{"compound": "In2GaN3", "space_group": "P31m", "method": "HSE12s", "calculated largest energy gap near the Fermi level [eV]": 1.347, "calculated energy gap between occupied and unoccupied states [eV]": 1.347}
{"compound": "magnesium sesquicarbide", "space_group": "C2/m", "method": "r2SCAN+rVV10+SOC", "calculated largest energy gap near the Fermi level [eV]": 1.883, "calculated energy gap between occupied and unoccupied states [eV]": 1.883}
{"compound": "Y2BiSbO8(010) slab", "space_group": "Cmmm", "system": "7.2 Å thick film", "method": "LDA", "CBM depth below vacuum [eV]": 6.59}
{"compound": "SrCaNH", "space_group": "Imma", "method": "HSE", "cell volume per atom [Å³ per atom]": 18.0}
{"compound": "Sr2Ca4La", "space_group": "P3m1", "method": "MACE-MPA-0 (machine-learned potential)", "cell volume per atom [Å³ per atom]": 44.5}
{"compound": "V2Mn3Al(110) slab", "space_group": "P4/mmm", "system": "8.1 Å thick film", "method": "GGA-PBEsol", "remark": "doubtful", "mean density of states in a window of roughly ±0.2 eV centred on EF [states/eV per atom]": 0.838, "degree of spin polarisation around EF [%]": -31.23, "largest atomic spin magnetic moment [Bohr magnetons]": 1.933}
{"compound": "MgAuF5", "space_group": "P-1", "system": "Au_Mg (q = 0) defect, 28 atoms per supercell", "method": "GGA-PBEsol", "net spin magnetisation per cell [Bohr magnetons]": 1, "largest atomic spin magnetic moment [Bohr magnetons]": 0.483}
{"compound": "Ru4Ir5", "space_group": "I4/mmm", "method": "HSE", "remark": "doubtful: it includes the strain energy of another functional's geometry", "formation energy per atom [eV per atom]": -0.02}
{"compound": "Sb2S2Te", "space_group": "R-3m", "system": "two-dimensional crystal, N = 2 layers", "method": "r2SCAN+D3(BJ)", "CBM depth below vacuum [eV]": 4.85}
{"compound": "RbAgZnS2", "space_group": "Cmme", "method": "PET-MAD-S 1.6 (machine-learned potential)", "bulk modulus B [GPa]": 23}
{"compound": "Ce5Si3", "space_group": "I4/mcm", "method": "HSE", "mean density of states in a window of roughly ±0.4 eV centred on EF [states/eV per atom]": 0.826, "degree of spin polarisation around EF [%]": 33.59, "largest atomic spin magnetic moment [Bohr magnetons]": 0.988}
{"compound": "K3TiCl6", "space_group": "R-3", "method": "GGA-PBEsol", "cell volume per atom [Å³ per atom]": 28.7}
{"compound": "CaZnSn", "space_group": "P63mc", "system": "(10-10) surface, 16.0 Å film", "method": "GGA-PBEsol", "electron work function [eV]": 4.27}
{"compound": "La6Sn2Te3S", "space_group": "P-1", "system": "V_La (q = 0) defect (next to 3 Sn and 3 Te), 36 atoms per supercell", "method": "GGA-PBEsol", "mean density of states in a window of roughly ±0.4 eV centred on EF [states/eV per atom]": 0.502}
{"compound": "Ba4ZnCuH12", "space_group": "Cmmm", "method": "r²SCAN", "cell volume per atom [Å³ per atom]": 13.5}
{"compound": "orthorhombic LuFeO3", "method": "HSE", "calculated energy band gap [eV]": 2.18, "experiment": "optical gap = 2.06 eV (orthorhombic perovskite, powder, UV-visible absorbance)"}
{"compound": "PtSSe", "space_group": "C2/m", "system": "sheet, 3 layers", "method": "HSE06+D3", "remark": "doubtful: the k-mesh, or the interpolation on it, may be too coarse", "cleavage energy [J/m²]": 0.38}
{"compound": "Hf4Ni4BiSb3", "space_group": "Fmm2", "method": "HSEsol", "remark": "doubtful: it includes the strain energy of another functional's geometry", "ΔE_mix vs. Pmma HfNiBi and Pmma HfNiSb [meV atom⁻¹]": -2.573}
{"compound": "ZrTi2C3", "space_group": "I4/mmm", "system": "N_C defect (next to 2 Ti and 4 Zr), substitution level 1/15", "method": "LDA", "remark": "doubtful: it includes the strain energy of another functional's geometry", "energy of substitution [eV]": -3.21}
{"compound": "Li3Ba2TaN4", "space_group": "C2/c", "method": "HSE", "calculated Eg^dir [eV]": 3.588}
{"compound": "ZrNb2MoN4(11-20) slab", "space_group": "P3m1", "system": "6.0 Å thick film", "method": "LDA", "remark": "doubtful: it includes the strain energy of another functional's geometry", "surface energy [J/m²]": 2.70}
{"compound": "ScPtGaAl", "system": "film, in (110) orientation,, film thickness ~12 Å, plane indexed on the ordered lattice, Lu replacing the outermost Sc atoms", "method": "HSE", "calculated energy band gap [eV]": 0.00}
{"compound": "Co2Ni3Al2", "space_group": "C2/m", "method": "HISS", "remark": "doubtful: the cells may be in different spin or electronic states, so their differences needn't come from the stated change", "largest atomic spin magnetic moment [Bohr magnetons]": 1.944}
{"compound": "RhCu3", "space_group": "I4/mmm", "system": "Ag_Cu defect (site 1 of 2), substitution level 1/24", "method": "r2SCAN+rVV10", "energy of substitution [eV]": 0.58}